With HSE, we obtain for Ca3As2P [No. 189] an atomic volume of 25.6 A^3/atom.

Calculations on the (11-20) face of SrMnTeO6 [No. 149] (5.1 Å film) with GGA-PBEsol yield a VBM depth below vacuum of 5.85 eV.

Calculations on lithium incorporated on the magnesium sublattice in Mg2Pd3Sn3 [No. 193] (1 in 8) with HSE yield a substitution energy E_sub of -0.24 eV.

With GGA-PBEsol, we obtain for the (100) face of Ruddlesden-Popper Ba2ZrO4 [No. 139] (4.2 Å film) an electron affinity χ of 1.05 eV.

With r2SCAN+SOC, we obtain for Ti2Pt3 [No. 63] (remark: doubtful: it includes the strain energy of another functional's geometry) an E_form of -0.99 eV per atom.

Calculations on La3Ni2Ge2 [Immm] with r2SCAN+rVV10 yield an atomic volume of 23.4 A^3/atom.

Calculations on the (100) face of Ga5NP4 [No. 44] (5.6 Å film) with HSE06@PBE yield a computed minimum direct band gap of 1.520 eV.

With r²SCAN, we obtain for manganese incorporated on the magnesium sublattice (13-fold site) in Mg3RhAg2 [No. 123] (1 in 12) a cell length a of 3.157 angstrom, a cell length c of 10.12 angstrom, an average nearest-neighbor distance at the 13-coordinate dopant site of 2.876 angstrom and a ΔV/V (per-atom volumes) of -0.410 %.

With r²SCAN, we obtain for a (110) film of BaSr2Zn (about 8 Å thick (on the ordered crystal's own axes), with K for the outermost Ba) a density of electronic states g(E) within roughly 0.2 eV on either side of the Fermi level of 1.078 states/eV per atom.

Calculations on tin incorporated on the vanadium sublattice in Sc3VO7 [No. 20] (1 in 4) with AM05 yield a computed maximum gap around the Fermi energy of 1.653 eV and a computed energy separation between the highest filled and lowest empty states of 0.000 eV.

Calculations on a neutral O vacancy (site 2 of 2) in La2NiGaO6 [C2/m] (40-atom cell, from the pure elements) with HSE (remark: doubtful: it includes the strain energy of another functional's geometry) yield a formation energy E_f of 1.68 eV.

Calculations on ScRuCo2C [No. 123] with GGA-PBEsol yield a density of electronic states g(E) within roughly 0.4 eV on either side of the Fermi level of 0.554 states/eV per atom, a spin polarisation near the Fermi level of -24.13 %, an isotropic shear modulus μ (Hill approximation) of 125.9 GPa, a Hill-averaged Young's modulus of 321.2 GPa, an elastic stiffness coefficient c11 of 420.2 GPa and an elastic stiffness coefficient c12 of 145.0 GPa.

Calculations on FeCo2 [No. 164] with PBEsol+DMFT yield a maximum PM-phase persistent d-shell moment of 2.261 μB and a largest instantaneous d-shell magnetic moment of 2.591 μB.

Calculations on a (100) film of BaAu4As2 (about 12 Å thick (on the ordered crystal's own axes), with Cu for the outermost Au) with GGA-PBEsol yield a work function of 4.48 eV.

Calculations on sulfur incorporated on the fluorine sublattice (4-fold site) in Rb2KMnF6 [No. 87] (1 in 18) with r2SCAN+rVV10 yield a total spin moment m_s of the cell of 11 μB and a highest spin magnetic moment among all atomic sites of 3.418 μB.

With r²SCAN, we obtain for nickel incorporated on the vanadium sublattice in L10 VIr [No. 123] (1 in 16) a density of electronic states g(E) within roughly 0.4 eV on either side of the Fermi level of 0.927 states/eV per atom, a spin polarisation near the Fermi level of 0.92 % and a highest spin magnetic moment among all atomic sites of 1.102 μB.

Calculations on iodine incorporated on the tellurium sublattice in palladium ditelluride [No. 164] (16.7% I) with r²SCAN yield a cell length a of 4.067 angstrom, a cell length c of 5.471 angstrom, an average nearest-neighbor distance at the 3-coordinate dopant site of 2.841 angstrom and a ΔV/V (per-atom volumes) of 4.047 %.

With HSE, we obtain for Rh substituting for Ti in MoSi2-type Ti2Pd [I4/mmm] (1 in 18) a density of electronic states g(E) within roughly 0.4 eV on either side of the Fermi level of 0.556 states/eV per atom.

With HSE, we obtain for BeB2C2 [Pmmn] a computed maximum gap around the Fermi energy of 1.093 eV and a computed energy separation between the highest filled and lowest empty states of 1.093 eV.

With r²SCAN, we obtain for cobalt incorporated on the manganese sublattice in a sheet of Ca2MnI6 (1 in 4) a VBM depth below vacuum of 6.52 eV.

With HSE06+D3, we obtain for In4Sb4SeS3 [No. 8] a m_e* of 0.36 m_0.

Calculations on a sheet of vanadium(IV) selenide [No. 187] (1 layer) with optB88-vdW yield a magnetic moment of 0.31 Bohr magnetons per atom.

Calculations on FeCd6 [No. 63] with WC yield a density of electronic states g(E) within roughly 0.4 eV on either side of the Fermi level of 0.615 states/eV per atom, a spin polarisation near the Fermi level of -50.29 % and a highest spin magnetic moment among all atomic sites of 2.292 μB.

Calculations on a neutral Nb vacancy (15-fold site) in Nb5GaSn2 [C2/c] (32-atom cell, from the pure elements) with r²SCAN yield a formation energy E_f of 2.28 eV.